La₂PtAs₂(101̄0) in #194, 3.8 Å thick film | DFT-r2SCAN | ionization energy 2.81 eV
Co2TiO4 in Imma, Ta substituting for Ti, 1 in 4 | DFT-r2SCAN (remark: not the ground state) | computed maximum bandgap in the neighbourhood of the Fermi energy 0.398 eV | computed electronic gap between occupied and empty levels 0.000 eV
YPt₆Ga in #123, Zn substituting for Ga, 1/4 substitution | DFT-r2SCAN | density of electronic states g(E) within roughly 0.4 eV on either side of the Fermi level 0.598 states/eV per atom
PtNi₈(100) in #139, 11.2 Å thick film | DFT-HSE06 (remark: doubtful: it includes the strain energy of another functional's geometry) | surface energy 1.46 J m⁻²
AlPd₁₁Sn₄ in #123, middle pair | DFT-HSE06 | computed electronic gap between occupied and empty levels 0.000 eV
UVC₂(100) in #62, 8.3 Å thick film | DFT-PBEsol | surface energy 3.53 J m⁻²
AuHgS(001) in #12, 12.9 Å thick film | EV93 | E_vac − EF 4.27 eV
Sc₃CoIn₂ in #123 | WC | computed electronic band gap 0.00 eV
Mg2Zn4S3Se3 in Cm, neutral S-on-Se antisite (next to 4 Zn), 48-atom cell, from the pure elements | DFT-HSE06 | energy of formation -0.15 eV
Co₃Cu₃Al₈ in #2, neutral Cu antisite on the Al site (site 1 of 4), 28 atoms/cell | DFT-r2SCAN | average nearest-neighbor outward relaxation at the defect site -0.021 Å | maximum displacement of a host atom from its unrelaxed position 0.114 Å
Ba₂Sc₂Sb₂P in #139 | DFT-r2SCAN | atomic volume 31.4 Å³/atom
Ta₄Cr(100) in #87, 7.2 Å thick film | DFT-PBEsol | surface energy 3.13 J m⁻²